missing O atom with F added, near the boundary of amorphous Al₂O₃ on amorphous InGaZn₄O₇, 1.0 Å from interface 1 on the amorphous InGaZn₄O₇ side / r2SCAN (remark: one site in one model; a lower structure may be missing; not checked against measurements) / Eb(F) referenced to F interstitial 7.0 Å inside a-InGaZn₄O₇, bound > 0, EF = EV of a-InGaZn₄O₇: 1.34 eV / energy to release F to an interstitial site 7.0 Å into amorphous InGaZn₄O₇, Fermi level at mid-gap of amorphous InGaZn₄O₇: 1.34 eV / binding energy (positive if bound) relative to interstitial F 7.0 Å into the amorphous InGaZn₄O₇, Fermi level at the CBM of amorphous InGaZn₄O₇: 1.34 eV